DFT results

Calculations on cubic SrCaPtCu (F-43m) with DFT-PBEsol yield a B_0 of 53 GPa.

Calculations on Pt8Pd3Au (C2/m) with DFT-PBEsol yield a B_0 of 256 GPa.

Calculations on Zr2TiNbGe2 (P-4m2) with DFT-PBEsol yield a B_0 of 149 GPa.

Calculations on orthorhombic Ga₂Al₂In₃P₇ (Imm2) with PET-OMat-S (machine-learned potential) yield a B_0 of 70 GPa.